DFT results

[DFT-r2SCAN] Sr₂AgIn₅ in Cmcm: volume-normalized absorption cross section of a small nanosphere in water (400–700 nm) = 14 μm²/μm³, volume-normalized absorption cross section of a small nanosphere in water (700–1350 nm) = 4.2 μm²/μm³
[DFT-r2SCAN] Pd14AlSn in P4/mmm: volume-normalized absorption cross section of a small nanosphere in water (400–700 nm) = 18 μm²/μm³, volume-normalized absorption cross section of a small nanosphere in water (700–1350 nm) = 3.9 μm²/μm³
[DFT-r2SCAN] Ca₂AgAu in P2₁/m: volume-normalized absorption cross section of a small nanosphere in water (400–700 nm) = 35 μm²/μm³, volume-normalized absorption cross section of a small nanosphere in water (700–1350 nm) = 6.7 μm²/μm³
[DFT-r2SCAN] Hf2RuSi2 in C2/m: volume-normalized absorption cross section of a small nanosphere in water (400–700 nm) = 12 μm²/μm³, volume-normalized absorption cross section of a small nanosphere in water (700–1350 nm) = 5.5 μm²/μm³
[DFT-r2SCAN] ordered Ba₀.₇₅Ca₀.₂₅Zn₂ in P3m1: volume-normalized absorption cross section of a small nanosphere in water (400–700 nm) = 17 μm²/μm³, volume-normalized absorption cross section of a small nanosphere in water (700–1350 nm) = 4.9 μm²/μm³
[DFT-r2SCAN] Zr₂RhAl₃ in P6₃/mmc: volume-normalized absorption cross section of a small nanosphere in water (400–700 nm) = 15 μm²/μm³, volume-normalized absorption cross section of a small nanosphere in water (700–1350 nm) = 5.2 μm²/μm³
[DFT-r2SCAN] ordered Zr₀.₂₅Ti₀.₇₅ in Pmm2: volume-normalized absorption cross section of a small nanosphere in water (400–700 nm) = 12 μm²/μm³, volume-normalized absorption cross section of a small nanosphere in water (700–1350 nm) = 3.6 μm²/μm³
[DFT-r2SCAN] Sc₆PdAs₂S₃ in C2/m: volume-normalized absorption cross section of a small nanosphere in water (400–700 nm) = 19 μm²/μm³, volume-normalized absorption cross section of a small nanosphere in water (700–1350 nm) = 11 μm²/μm³